First-principles data

## triclinic C9H11ClN2O (P-1), P = 0.5 GPa
HISS results
computed lowest direct band-gap energy E_dir: 4.041 eV